Calculated properties

HSE06@PBE predicts that CdMg2Te4Zn [Pm] (Pm order with 46% unlike pairs) has a computed band gap of 2.14 eV.

GGA-PBEsol gives HfWO5 [Pmn21] a computed band gap of 0.94 eV.